DFT results

Q: What does HSE06 on r²SCAN geometries give for an O atom (bonded to 2 In and 2 Ga; 2.77 Å from the defect) at an O vacancy holding one H (charge -1; as H on metal; the missing O was bonded to 2 Ga and 1 Zn; nearest metals Ga at 2.0 Å, Ga at 2.2 Å, In at 2.6 Å, Zn at 2.6 Å and Ga at 3.3 Å) in InGaZnO4 in a low-density amorphous state at 5.24 g/cm³ (remark: such values missed their lab check; a learned potential made the glass; it may ionize in a larger cell; metals trap two of the electrons, and in HSE06 such forms are almost never as stable as charge +1)?
A: The ¹⁷O C_Q is 2.43 MHz.